Calculated properties

the gas-phase ligand exchange Cu(dmap)2 + Zn(C2H5)2 → Cu(C2H5)(dmap) + Zn(C2H5)(dmap) (dmap: 1-dimethylamino-2-propoxide) was studied in ωB97M-V//ωB97X-D3(BJ) (remark: not checked against measurements; the saddle lies below the separated products), where its 298 K activation enthalpy for the doublet channel measured from the separated-reactant asymptote equals -22.0 kJ mol⁻¹.

the gas-phase protolysis TiCpCl3 + HI → TiCl3I + CpH was studied in r2SCAN-D4//ωB97X-D3(BJ) (remark: the same calculation in ωB97M-V missed its lab check on activation energies), where its activation enthalpy at 298 K relative to the separated reactants on the singlet surface equals 127.9 kJ mol⁻¹.

the gas-phase abstraction pathway from BCl₃ + GeH₃ to BCl₂ + GeH₃Cl was studied in ωB97M-V//ωB97X-D3(BJ) (remark: this method missed its lab check on activation energies), where its 298 K activation enthalpy for the doublet channel measured from the separated-reactant asymptote equals 99.2 kJ mol⁻¹.

Within PW6B95-D3(BJ)//ωB97X-D3(BJ), the gas-phase formation of GeCl₃SCH₃ and HCl from GeCl₄ and CH₃SH by protonolysis (remark: the same calculation in ωB97M-V missed its lab check on activation energies) is found to have an activation enthalpy at 298 K relative to the separated reactants on the singlet surface of 89.1 kJ mol⁻¹.

the gas-phase formation of SiCl₂F₂ and HCl from SiCl₃F and HF by protonolysis was studied in ωB97M-V//ωB97X-D3(BJ) (remark: this method missed its lab check on activation energies), where its activation enthalpy at 298 K relative to the separated reactants on the singlet surface equals 110.7 kJ mol⁻¹.

Within r2SCAN-D4//ωB97X-D3(BJ), the vapor-phase oxidative addition (OA) step RhCl(PF₃) + CH₃OH → RhH(CH₃O)Cl(PF₃) (remark: the same calculation in ωB97M-V missed its lab check on activation energies) is found to have an activation enthalpy ΔH‡ at 298 K for the triplet pathway from isolated reactants of 63.6 kJ mol⁻¹.

Al(CH₃)₂Cl + SiH(CH₃)₃ → AlH(CH₃)₂ + SiCl(CH₃)₃ (gas-phase ligand exchange) was studied in PW6B95-D3(BJ)//ωB97X-D3(BJ) (remark: not checked against measurements; the saddle lies below the separated products), where its activation enthalpy at 298 K relative to the separated reactants on the singlet surface equals 58.6 kJ mol⁻¹.

the gas-phase formation of WO(OOH)F₃ and HF from WOF₄ and H₂O₂ by protonolysis was studied in CCSD(T)//ωB97X-D3(BJ) (remark: the same calculation in ωB97M-V missed its lab check on activation energies; its basis overbinds saddles with such heavy atoms, so the barrier is probably too low), where its activation enthalpy at 298 K relative to the separated reactants on the singlet surface equals 24.3 kJ mol⁻¹.

the gas-phase protolysis W((CH3)3CN)2(N(CH3)2)2 + N2H4 → W((CH3)3CN)2(N(CH3)2)(NH2NH) + HN(CH3)2 was studied in r2SCAN-D4//ωB97X-D3(BJ) (remark: the same calculation in ωB97M-V missed its lab check on activation energies), where its activation enthalpy at 298 K relative to the separated reactants on the singlet surface equals 25.3 kJ mol⁻¹.

the vapor-phase oxidative addition (OA) step RhCl(PF₃) + PH₃ → RhH(PH₂)Cl(PF₃) was studied in PBE0-D3(BJ)//ωB97X-D3(BJ) (remark: the same calculation in ωB97M-V missed its lab check on activation energies), where its activation enthalpy ΔH‡ at 298 K for the triplet pathway from isolated reactants equals -37.8 kJ mol⁻¹.

the gas-phase protolysis Pt(CH3)(NH2)(CO)2 + NH3 → Pt(NH2)2(CO)2 + CH4 was studied in PW6B95-D3(BJ)//ωB97X-D3(BJ) (remark: the same calculation in ωB97M-V missed its lab check on activation energies), where its activation enthalpy at 298 K relative to the separated reactants on the singlet surface equals 208.3 kJ mol⁻¹.

the gas-phase abstraction Sc(Me-amd)3 + CH3 → Sc(CH3NC(CH3)NCH2)(Me-amd)2 + CH4 (Me-amd: N,N'-dimethylacetamidinate) was studied in r2SCAN-D4//ωB97X-D3(BJ) (remark: the same calculation in ωB97M-V missed its lab check on activation energies), where its 298 K activation enthalpy for the doublet channel measured from the separated-reactant asymptote equals 7.0 kJ mol⁻¹.

Within ωB97M-V//ωB97X-D3(BJ), the gas-phase reaction of Al(N(CH₃)₂)3 with CH₃SH to form Al(N(CH₃)₂)2(CH₃S) and HN(CH₃)₂ (remark: this method missed its lab check on activation energies) is found to have an activation enthalpy at 298 K relative to the separated reactants on the singlet surface of -12.8 kJ mol⁻¹.

the gas-phase abstraction Co(acac)2 + OH → Co(CH₃C(O)CHC(CH₂)O)(acac) + H₂O (acac: acetylacetonate) was studied in PBE0-D3(BJ)//ωB97X-D3(BJ) (remark: the same calculation in ωB97M-V missed its lab check on activation energies), where its activation enthalpy at 298 K (from separated reactants, quintet path) equals -18.8 kJ/mol.

the gas-phase protolysis Ni(CH2CHCH2)Cp + CH3C(O)OH → Ni(CH3C(O)O)Cp + CH3CHCH2 was studied in ωB97M-V//ωB97X-D3(BJ) (remark: this method missed its lab check on activation energies), where its activation enthalpy ΔH‡ at 298 K for the triplet pathway from isolated reactants equals 28.9 kJ mol⁻¹.

the gas-phase reaction MoCp2 + Si(OH)(NH2)3 → MoH(OSi(NH2)3)Cp2 (second reactant: a molecular model of a silanol on nitride; surface modeled: silicon nitride) was studied in PBE0-D3(BJ)//ωB97X-D3(BJ) (remark: not checked against measurements), where its activation enthalpy at 298 K relative to the separated reactants on the singlet surface equals 32.5 kJ mol⁻¹.

the gas-phase oxidative addition Ir(EtCp)(CO) + HCl → IrH(EtCp)Cl(CO) was studied in PBE0-D3(BJ)//ωB97X-D3(BJ) (remark: the same calculation in ωB97M-V missed its lab check on activation energies; strong spin-orbit coupling is left out), where its activation enthalpy ΔH‡ at 298 K for the triplet pathway from isolated reactants equals 2.5 kJ mol⁻¹.

Within PW6B95-D3(BJ)//ωB97X-D3(BJ), the protolysis reaction IrF₆(g) + CH₃C(O)OH(g) → Ir(CH₃C(O)O)F₅(g) + HF(g) (remark: the same calculation in ωB97M-V missed its lab check on activation energies; strong spin-orbit coupling is left out) is found to have a transition-state enthalpy relative to the free reactants at 298 K for the quartet pathway of 117.1 kJ mol⁻¹.

Within PW6B95-D3(BJ)//ωB97X-D3(BJ), the gas-phase chlorination of molybdenocene dihydride by TiCl₄ to Cp2Mo(H)Cl, with TiHCl₃ as coproduct (remark: not checked against measurements; the saddle lies below the separated products) is found to have an activation enthalpy at 298 K relative to the separated reactants on the singlet surface of 68.4 kJ mol⁻¹.